v2-sregTM gives Sb substituting for In in AuIn2 in Fm-3m (1 in 16) a density of states within about 0.4 eV of the Fermi level of 0.342 states/eV per atom.
MACE-MPA-0+D3(BJ) (machine-learned potential) predicts that monoclinic RuInI$_6$ in C2 has a shear modulus (Hill average) of 7.90 GPa, a Young's modulus (Hill average) of 19.60 GPa and a Poisson's ratio (Hill average) of 0.241.
PBEsol predicts that neutral antisite magnesium on the indium sublattice in hexagonal Ca$_3$Mg$_3$In$_2$ in P-62m (24-atom cell) has a density of states within about 0.4 eV of the Fermi level of 0.670 states/eV per atom.
r2SCAN predicts that the orthorhombic TbSeO$_3$Cl (010) surface in Pnma (3.5 Å film) has a magnetic moment of 1.0 μB per atom.
HSE12s gives the tetragonal Ti$_3$Cu$_2$Ga (110) surface in P4/mmm (7.9 Å film) a work function of 3.9 eV.
BLYP gives IrRuPt8Ni2Si8 in Pm a theoretical band gap of 0.0 eV.
r2SCAN gives the hexagonal Pt$_2$Zn$_4$AlSi (11-20) surface in P-6m2 (4.2 Å film) a surface energy of 1.3 J/m².
SOGGA predicts that rhombohedral Ag$_7$Cu$_3$ in R-3m has a density of states within about 0.4 eV of the Fermi level of 0.290 states/eV per atom.